Simulation summary

Within r2SCAN, Mg diffusion along the coincidence interface between Cu (111) and the (0001) face of β-Si3N4 (domain-matched at 9:1 surface unit cells, 0° twist, Si3N4 carrying strains of -0.3% and -0.3%) (remark: this method missed its lab check; an idealized interface; may depend on the cell's width) is found to have an energy penalty for Mg as an interstitial or interstitialcy relative to its most stable state there of 0.43 eV.